Calculated properties

formula  space group  case  functional  result
tetragonal Sn₂Pb₃S₃Se₂  I4mm, No. 107  (110) surface, 11.8 Å slab  HSE06  ionization energy 4.7 eV
trigonal CdPb₂Se₂Te  P3̄m1, No. 164  (112̄0) surface, 8.6 Å slab  PBEsol  ionization energy 4.9 eV
tetragonal YLa₆S₈  I4/mmm, No. 139  -  r2SCAN  lattice constant a 8.281 Å; lattice constant c 11.71 Å
orthorhombic GaAu₃Sr₂  Pmm2, No. 25  V_Au× center (next to 3 Au), 24-atom supercell, elemental reference states  PBEsol  formation energy 1.1 eV
Ca3NTe  Pm-3m  neutral Te vacancy, 40-atom cell, from the pure elements  PBEsol  formation energy 3.6 eV
triclinic Ni₄PdMn  P1̄, No. 2  -  HSE06  net magnetic moment 1.3 μB/atom
TlCdInBr6  P312  (11-20) surface, 3.5 Å film  PBEsol  electron affinity 3.6 eV
AgZnAsO4  I-4  (100) surface, 5.0 Å film  LDA  electron affinity 4.6 eV
trigonal CaBaLi₂P₂  P3̄m1, No. 164  (112̄0) surface, 6.6 Å slab  HSE06  calculated band gap 1.5 eV
strontium nitride fluoride  -  thin film exposing the (001) face, ~13 Å thick, outermost F replaced by Br  HSE06  calculated band gap 2.1 eV
cubic Ga₂PdRu  Fm3̄m, No. 225  -  r2SCAN  lattice constant a 6.055 Å
rhombohedral cadmium cyanamide  R3̄m, No. 166  Ti_Cd center, 1/16 substitution  HSE06  calculated widest gap near the Fermi level 2.151 eV; calculated gap between filled and empty levels 1.426 eV; net spin moment of the cell 2 μB; largest spin moment on one atom 1.473 μB